First-principles data

formula  system  functional  remark  adsorbed-product state energy with respect to the isolated reactants [eV]
a-SiO<sub>2</sub> with a surface OH coverage of 4.1 per nm²  reaction RuCpEt(CO)2 → Ru(C5H5)Et(CO)* + CO (RuCpEt(CO)2 = dicarbonyl(cyclopentadienyl)(ethyl)ruthenium) at a full inhibitor layer of acetic acid (bound by AcOH + OH* → C2H3O2* + H2O; 3.4 per nm²), 1.45 nm² cell  HSE06-D3(BJ)//r²SCAN+rVV10  not checked against measurements; one patch of a glass that a learned potential made; the slab has a lower form  1.38